{"compound": "CaCu3SiGe3O12", "space_group": "R-3", "method": "PBEsol", "remark": "doubtful", "hole effective mass (harmonic mean over directions) [m0]": 4.501}
{"compound": "monoclinic CrTe2I", "space_group": "No. 12", "system": "atomically thin sheet, 1L", "method": "r²SCAN+D3(BJ)", "hole effective mass (harmonic mean over directions) [m0]": 0.350, "maximum spin magnetic moment on a single atom [μB]": 3.289}